DFT results

crystal, symmetry, theory, Ni 3d partial density of states at the Fermi level per eV per Ni atom, Ta 5d partial density of states at the Fermi level per eV per Ta atom, Se 4p partial density of states at the Fermi level per eV per Se atom
TaNiSe3, P21/m, r2SCAN+rVV10, 0.83, 0.29, 0.27